compound, symmetry, case, method, hole effective mass (harmonic mean over directions) [mₑ], energy relative to the unstrained structure [meV per atom], mean biaxial stress (tension positive) [GPa]
trigonal ordered Mg0.5Zn0.5S0.75Se0.25, "P3m1, No. 156", biaxially strained by +1.6% in the (10-10) plane, BLYP+D3, 0.607, 3.879, 1.763